DFT results

[PBEsol] BaSnS3 (space group C2/m): lowest optical phonon at the zone centre (negative if imaginary) = 45.84 cm⁻¹
[evGW0@r2SCAN] AlN (space group F-43m), +2% biaxial strain in the (001) plane: calculated band gap = 5.0 eV [measured: unstrained AlN (zincblende, F-43m): band gap = 5.34 eV]
[HSE06] BeCd₂S₂Se (space group I4̄m2): calculated smallest direct gap = 2.310 eV
[WC] BaLaAg₂Sb₂ (space group P3̄m1): density of states within about 0.2 eV of the Fermi level = 0.587 states/eV per atom
[HISS+SOC] Cu₂InAuSn₂ (space group P4̄m2): calculated band gap = 0.0 eV
[vdW-DF3-opt2] Y₂CuZnAs₂O₂ (space group P4̄m2), +0.8% isotropic strain within the (110) plane: density of states within about 0.2 eV of the Fermi level = 0.187 states/eV per atom
[r2SCAN] CaMg₂Ag₂ (space group I4/mmm) (remark: without LO-TO splitting): top optical phonon = 276 cm⁻¹
[HSE06] LaPd₂Al (space group R3̄m): volume = 21 Å³ per atom
[MACE-MPA-0 (machine-learned potential)] K₂Li₂PtO₄ (space group C2/m): bulk modulus = 65 GPa
[vdW-DF-cx] BaMnNiSbAs (space group C222₁) (remark: doubtful: it includes the strain energy of another functional's geometry): energy of formation = -0.5 eV per atom
[HSE06] La₃PSe₂ (space group C2/m): calculated band gap = 0.0 eV
[r2SCAN] Pb₃Sn₂ZnTe₆ (space group C2/m) (remark: without LO-TO splitting): top optical phonon = 149 cm⁻¹
[PBEsol] CrGe2 (space group P6222), on the lattice of CrSi2: lowest optical phonon at the zone centre (negative if imaginary) = 146.9 cm⁻¹
[HSE06] GST124 (GeSb₂Te₄) (space group R3m), uniaxial strain ε = +3% along [112̄0]: calculated band gap = 0.4 eV
[PBEsol] Rb₂NaGaI₄ (space group P2/m) (remark: doubtful): hole mass (harmonic mean over directions) = 1.292 m_e
[PET-OMat-S (machine-learned potential)] Hf₂ZrInC (space group P4/mmm): energy of formation = -0.5 eV per atom